Calculated properties

Within r2SCAN+U, Li2VO2F (P63/mmc) is found to have a mean atomic volume of 8 Å³/atom.
Within r2SCAN+U, F3 H1 Mn2 (P4/nmm, #129) is found to have a mean atomic volume of 11 Å³/atom.
Within r2SCAN+rVV10, ordered AlAs0.25P0.75 (Amm2, #38) is found to have a mean atomic volume of 21 Å³/atom.
Within rev-vdW-DF2, Se2 Sn2 Ta1 (Fmm2, #42) is found to have a mean atomic volume of 24 Å³/atom.